MAX-phase V2GaC; r2SCAN meta-GGA; per-axis rms displacement of V atoms from equilibrium at 0 K: 0.036 Å; per-axis rms displacement of Ga atoms from equilibrium at 0 K: 0.041 Å; per-axis rms displacement of C atoms from equilibrium at 0 K: 0.049 Å
RbGd3F10 (space group P63mc, No. 186); r2SCAN meta-GGA; per-axis rms displacement of Rb atoms from equilibrium at 0 K: 0.054 Å; per-axis rms displacement of Gd atoms from equilibrium at 0 K: 0.031 Å; per-axis rms displacement of F atoms from equilibrium at 0 K: 0.065 Å
Ba2VO4 (space group P21/c, No. 14); r²SCAN+U; per-axis rms displacement of Ba atoms from equilibrium at 0 K: 0.039 Å; per-axis rms displacement of V atoms from equilibrium at 0 K: 0.040 Å; per-axis rms displacement of O atoms from equilibrium at 0 K: 0.068 Å
LaCuZnP2 (space group P3m1, No. 156); r2SCAN meta-GGA; per-axis rms displacement of La atoms from equilibrium at 0 K: 0.034 Å; per-axis rms displacement of Cu atoms from equilibrium at 0 K: 0.051 Å; per-axis rms displacement of Zn atoms from equilibrium at 0 K: 0.047 Å; per-axis rms displacement of P atoms from equilibrium at 0 K: 0.048 Å
Er4YAl15 (space group R-3m, No. 166); r2SCAN meta-GGA; per-axis rms displacement of Er atoms from equilibrium at 0 K: 0.030 Å; per-axis rms displacement of Y atoms from equilibrium at 0 K: 0.036 Å; per-axis rms displacement of Al atoms from equilibrium at 0 K: 0.054 Å
rock-salt tantalum monocarbide (space group Fm-3m, No. 225); r2SCAN meta-GGA; per-axis rms displacement of Ta atoms from equilibrium at 0 K: 0.027 Å; per-axis rms displacement of C atoms from equilibrium at 0 K: 0.049 Å
Mg5TeSe4 (space group I-4m2, No. 119); r²SCAN+rVV10; per-axis rms displacement of Mg atoms from equilibrium at 0 K: 0.061 Å; per-axis rms displacement of Te atoms from equilibrium at 0 K: 0.043 Å; per-axis rms displacement of Se atoms from equilibrium at 0 K: 0.047 Å
rubidium calcium tribromide (RbCaBr3) (space group Pnma, No. 62); r²SCAN+rVV10; per-axis rms displacement of Rb atoms from equilibrium at 0 K: 0.061 Å; per-axis rms displacement of Ca atoms from equilibrium at 0 K: 0.054 Å; per-axis rms displacement of Br atoms from equilibrium at 0 K: 0.058 Å
Cd3BeTe4 (space group I-42m, No. 121); r²SCAN+rVV10; per-axis rms displacement of Cd atoms from equilibrium at 0 K: 0.047 Å; per-axis rms displacement of Be atoms from equilibrium at 0 K: 0.074 Å; per-axis rms displacement of Te atoms from equilibrium at 0 K: 0.041 Å
Nd3WO6(BO3) (space group P63, No. 173); r2SCAN meta-GGA; per-axis rms displacement of Nd atoms from equilibrium at 0 K: 0.032 Å; per-axis rms displacement of W atoms from equilibrium at 0 K: 0.027 Å; per-axis rms displacement of B atoms from equilibrium at 0 K: 0.052 Å; per-axis rms displacement of O atoms from equilibrium at 0 K: 0.057 Å
AgAsS (space group Pnma, No. 62); r2SCAN meta-GGA; per-axis rms displacement of Ag atoms from equilibrium at 0 K: 0.055 Å; per-axis rms displacement of As atoms from equilibrium at 0 K: 0.046 Å; per-axis rms displacement of S atoms from equilibrium at 0 K: 0.057 Å
Y3CuSiS7 (space group P63, No. 173); r2SCAN meta-GGA; per-axis rms displacement of Y atoms from equilibrium at 0 K: 0.041 Å; per-axis rms displacement of Cu atoms from equilibrium at 0 K: 0.048 Å; per-axis rms displacement of Si atoms from equilibrium at 0 K: 0.047 Å; per-axis rms displacement of S atoms from equilibrium at 0 K: 0.050 Å
Cu2BeGeSe4 (space group I-42m, No. 121); r2SCAN meta-GGA; per-axis rms displacement of Cu atoms from equilibrium at 0 K: 0.051 Å; per-axis rms displacement of Be atoms from equilibrium at 0 K: 0.072 Å; per-axis rms displacement of Ge atoms from equilibrium at 0 K: 0.041 Å; per-axis rms displacement of Se atoms from equilibrium at 0 K: 0.041 Å
magnesium gallium sulfide (MgGa2S4) (space group R-3m, No. 166); r²SCAN+rVV10; per-axis rms displacement of Mg atoms from equilibrium at 0 K: 0.059 Å; per-axis rms displacement of Ga atoms from equilibrium at 0 K: 0.044 Å; per-axis rms displacement of S atoms from equilibrium at 0 K: 0.052 Å
Na2CaP2O7 (space group P-1); r2SCAN meta-GGA; per-axis rms displacement of Na atoms from equilibrium at 0 K: 0.071 Å; per-axis rms displacement of Ca atoms from equilibrium at 0 K: 0.049 Å; per-axis rms displacement of P atoms from equilibrium at 0 K: 0.044 Å; per-axis rms displacement of O atoms from equilibrium at 0 K: 0.063 Å
K2GeSe3 (space group P-1); r²SCAN+rVV10; per-axis rms displacement of K atoms from equilibrium at 0 K: 0.070 Å; per-axis rms displacement of Ge atoms from equilibrium at 0 K: 0.045 Å; per-axis rms displacement of Se atoms from equilibrium at 0 K: 0.053 Å
TlZn(SO4)Cl (space group P21/c, No. 14); r2SCAN meta-GGA; per-axis rms displacement of Tl atoms from equilibrium at 0 K: 0.050 Å; per-axis rms displacement of Zn atoms from equilibrium at 0 K: 0.050 Å; per-axis rms displacement of S atoms from equilibrium at 0 K: 0.048 Å; per-axis rms displacement of Cl atoms from equilibrium at 0 K: 0.067 Å; per-axis rms displacement of O atoms from equilibrium at 0 K: 0.072 Å
Sr2ZnS3 (space group Pnma, No. 62); r2SCAN meta-GGA; per-axis rms displacement of Sr atoms from equilibrium at 0 K: 0.044 Å; per-axis rms displacement of Zn atoms from equilibrium at 0 K: 0.046 Å; per-axis rms displacement of S atoms from equilibrium at 0 K: 0.053 Å
Ba2ZnSe3 (space group Pnma, No. 62); r²SCAN+rVV10; per-axis rms displacement of Ba atoms from equilibrium at 0 K: 0.040 Å; per-axis rms displacement of Zn atoms from equilibrium at 0 K: 0.048 Å; per-axis rms displacement of Se atoms from equilibrium at 0 K: 0.045 Å
ThOs2Si2 (space group I4/mmm, No. 139); r2SCAN meta-GGA; per-axis rms displacement of Th atoms from equilibrium at 0 K: 0.030 Å; per-axis rms displacement of Os atoms from equilibrium at 0 K: 0.027 Å; per-axis rms displacement of Si atoms from equilibrium at 0 K: 0.043 Å
Ba4OI6 (space group P63mc, No. 186); r²SCAN+rVV10; per-axis rms displacement of Ba atoms from equilibrium at 0 K: 0.043 Å; per-axis rms displacement of O atoms from equilibrium at 0 K: 0.065 Å; per-axis rms displacement of I atoms from equilibrium at 0 K: 0.048 Å
LiGaSi (space group F-43m, No. 216); r2SCAN meta-GGA; per-axis rms displacement of Li atoms from equilibrium at 0 K: 0.092 Å; per-axis rms displacement of Ga atoms from equilibrium at 0 K: 0.043 Å; per-axis rms displacement of Si atoms from equilibrium at 0 K: 0.050 Å
Ba3ZrF10 (space group Cmcm); r2SCAN meta-GGA; per-axis rms displacement of Ba atoms from equilibrium at 0 K: 0.039 Å; per-axis rms displacement of Zr atoms from equilibrium at 0 K: 0.035 Å; per-axis rms displacement of F atoms from equilibrium at 0 K: 0.067 Å
IrSi3As2 (space group P1, No. 1); r2SCAN meta-GGA; per-axis rms displacement of Ir atoms from equilibrium at 0 K: 0.027 Å; per-axis rms displacement of Si atoms from equilibrium at 0 K: 0.046 Å; per-axis rms displacement of As atoms from equilibrium at 0 K: 0.037 Å